Simulation summary

sapphire (Al2O3), Ni interstitial, q = +1, S = 1/2, approximately C_i symmetry
functional: DD-PBE0 on HSE06 geometries
sum of Al atomic spin populations: -0.01 electrons
sum of Ni atomic spin populations: 0.92 electrons
sum of O atomic spin populations: 0.09 electrons

wurtzite AlN (P6_3mc), complex of a N interstitial and a Hf atom occupying an Al lattice site, defect charge +1, electron spin 1/2, point symmetry ~C1
functional: PBEsol on HSE06 geometries
sum of Al atomic spin populations: 0.08 electrons
sum of Hf atomic spin populations: -0.01 electrons
sum of N atomic spin populations: 0.92 electrons